Within r2SCAN, Bi$_3$LaNb$_2$O$_{11}$PbTe (P2$_1$) is found to have a formation energy of -2.17 eV/atom.
Within r2SCAN, BaK$_2$O (P4/nmm) is found to have a density of 1.96 g/cm³, an energy above competing phases of 55 meV/atom, a cohesive energy of 2.97 eV/atom and a states at Fermi level of 0.38 per eV per atom.
Co$_2$FeNi$_3$Pt$_3$ (Pmmm) was studied in r2SCAN, where its formation energy equals -0.18 eV/atom.
Within HSE06, wurtzite BeS (P63mc) is found to have a theoretical least direct gap of 6.22 eV.
Within Boltzmann equation in PET-MAD, on a structure that the potential relaxed and DFT didn't, Cs$_2$SnTe$_4$Zn (C2/c) (temperature: 300) is found to have a mean lattice thermal conductivity at 300 K by the Boltzmann equation in a learned potential of 0.26 W/(m K), a lattice thermal conductivity in its best direction at 300 K by the Boltzmann equation in a learned potential of 0.30 W/(m K), a lattice thermal conductivity in its worst direction at 300 K by the Boltzmann equation in a learned potential of 0.18 W/(m K), a ratio of the best direction's lattice thermal conductivity to the worst's at 300 K by the Boltzmann equation in a learned potential of 1.73, a mean lattice thermal conductivity with one isotope of each element at 300 K by the Boltzmann equation in a learned potential of 0.26 W/(m K) and a mean width of the phonons, as a share of their frequency, at 300 K by the Boltzmann equation in a learned potential of 5.70 %.
Al$_2$C$_5$SiZr$_3$ (P6$_3$mc) was studied in r²SCAN+rVV10, for the best-conducting or the mean polarisation (remark: above a zero of ε1 at 1.21 eV that is too damped to count), where its energy of the lowest plasmon for the best-conducting or the mean polarisation equals 20.44 eV.
chalcopyrite As$_2$BeSi was studied in an optimally tuned hybrid (PBE-based), where its tuned share of exact exchange at short range equals 27.2 % and its spread of the Wannier function that it's tuned on equals 2.97 Å².
Within HSE06, HfTi2SnO7 (Cm) is found to have a theoretical least direct gap of 2.88 eV.
Within r2SCAN, ScZrNi (Fmmm) is found to have a magnetic moment of 0.00 μB/atom.
Pt$_6$Si$_5$ (P2$_1$/m) was studied in r2SCAN, where its share of the positive part of the expansion at 300 K that modes with a negative Grüneisen parameter cancel, by r2SCAN equals 2 % and its mean linear thermal expansion at 300 K in the full quasi-harmonic approximation by r2SCAN equals 9.4 10⁻⁶/K.
K$_3$Mo$_2$O$_7$ (I4/mmm) was studied in r²SCAN+rVV10, where its shear modulus equals 58 GPa and its Young's modulus equals 148 GPa.
Within Boltzmann transport at a constant relaxation time (r²SCAN's bands fitted to HSE06's, with spin-orbit coupling), GeSn$_3$ (I$\bar{4}$2d) (temperature: 300, bands: hse06, doping: 20) is found to have a Seebeck coefficient with 10²⁰ electrons per cm³ at 300 K from the bands alone of -70 μV/K, a conductivity mass with 10²⁰ electrons per cm³ at 300 K of 0.12 mₑ, a complexity factor with 10²⁰ electrons per cm³ at 300 K of 9.3, a peak power factor with electrons at 300 K for 10 fs of 12.7 μW/(cm K²), a peak power factor with electrons at 300 K for 10 fs along the best axis of 12.9 μW/(cm K²) and a ratio of the best axis's peak power factor with electrons at 300 K to the worst axis's at that doping of 1.0.